Calculated properties

crystal	space group	system	functional	remark	result
TiNbRu2	P4/mmm	under +1% of biaxial strain in the (001) plane	PBEsol	-	lattice constant a 4.418 Å; lattice constant c 3.060 Å
TaW3S8	Pmm2	neutral W vacancy (site 3 of 3), 24-atom cell	r²SCAN+D3(BJ)	-	mean outward shift of the defect site's first shell of neighbours 0.038 Å; largest shift of a host atom 0.103 Å
Fe2SnSi	P-6m2	-	LAK	doubtful: it includes the strain energy of another functional's geometry	energy of formation 0.33 eV/atom
monoclinic In₂Sc₃YP₃N₃	C2/m	-	LDA	doubtful: it includes the strain energy of another functional's geometry	energy of formation -0.96 eV/atom
TiGeO4	Immm	-	LDA	-	volume 11.1 Å³/atom
trigonal Sn₂PdAu	P3̄m1	substitutional Ga on the Pd site, 1-in-9 replacement	PBE	-	lattice constant a 4.264 Å; lattice constant c 5.669 Å; mean distance from the doped site to its 8 nearest neighbours 2.849 Å; change in volume per atom 1.099 %
monoclinic NbTaN₂	Pc	-	r2SCAN	-	bulk modulus 345 GPa
rhombohedral Al₄PAs₂Sb (112̄0)	R3m	10.2 Å thick layer	revTPSS	doubtful: it includes the strain energy of another functional's geometry	surface energy 0.65 J/m2